Computed values

Q: What does PET-MAD-S 1.6 (machine-learned potential) give for orthorhombic ordered Hf0.5Zr0.5NbN2 (Pmm2, No. 25)?
A: The energy of mixing from ZrNbN2 and HfNbN2 in the P3m1 structure is -1.118 meV/atom.